| Formula | Symmetry | System | Method | Result |
|---|---|---|---|---|
| 2H-MoSe2 | No. 194 | point defect Bi_Se | r2SCAN+rVV10 | Bader charge of the Bi atom in charge state 0 0.28 e; Bader charge of the Bi atom in charge state -1 0.14 e |
| CdMg3Te4 | No. 215 | point defect Bi_Cd, ordered phase of the alloy | r2SCAN+rVV10 | Bader charge of the Bi atom in charge state +1 0.81 e; Bader charge of the Bi atom in charge state 0 0.53 e; Bader charge of the Bi atom in charge state -1 0.09 e |